rev-vdW-DF2 gives neutral F at an interstitial site (F_i) in GaIn3O6 (gallium indium oxide) [R3, rhombohedral] (40-atom cell, chemical potentials of the pure elements) (remark: doubtful: it includes the strain energy of another functional's geometry) a formation energy of 0.82 eV.
revPBE predicts that a neutral Ge-on-Mg antisite defect (Ge_Mg) in MgZnSiGeO6 [R3, rhombohedral] (40-atom cell, chemical potentials of the pure elements) has a formation energy of 5.18 eV.